With mBJ, we obtain for Cs2Al2As2S (C2/m) (remark: doubtful) an effective mass of electrons of 0.36 m₀.
With WC, we obtain for Hg3S2Se (Immm) (on the lattice of Cd3S2Se) an electronic DOS in a window of about ±0.2 eV centered on the Fermi energy of 0.438 states/eV per atom.